[DFT (r2SCAN)] PdNi6Fe5 (Cmmm, no. 65): net magnetization = 1.63 T, spin polarization at the Fermi level = -58 %
[DFT (r2SCAN)] InBi2SrO6 (R3, no. 146): net magnetization = 0.065 T, spin polarization at the Fermi level = -17 %
[r2SCAN+U] PuNiF6 (R-3, no. 148): net magnetization = 0.20 T
[r2SCAN+rVV10] MnYBa3S6 (R-3c, no. 167): net magnetization = 0.17 T, spin polarization at the Fermi level = 100 %
[DFT (r2SCAN)] InCu2K3F9 (C2/m, no. 12): net magnetization = 0.054 T, spin polarization at the Fermi level = -100 %
[DFT (r2SCAN)] Ir4NiLa2P3 (P-4m2, no. 115): net magnetization = 0.036 T, spin polarization at the Fermi level = -15 %
[r2SCAN+rVV10] NpSrRb2S4 (P2/m, no. 10): net magnetization = 0.15 T
[r2SCAN+U] Ag2Ni2PtO6 (C2/m): net magnetization = 0.18 T, spin polarization at the Fermi level = 100 %